CoGa₄Al in I4/mcm, No. 140, neutral Co vacancy defect, 24-atom supercell by DFT-r2SCAN → DOS near E_F (about ±0.4 eV) 0.340 states/eV per atom